Calculated properties

Compound; Symmetry; Method; Lowest Γ-point phonon frequency excluding acoustic modes (imaginary reported as negative) [cm^-1]; Optical reflectance for 589 nm light [%]; RI at 589 nm; RI at 193 nm; Extinction coefficient at 193 nm
Cd2HgSSe2; P-3m1, #164; DFT (PBEsol); -57.58; 36.01; 3.832; 1.079; 1.797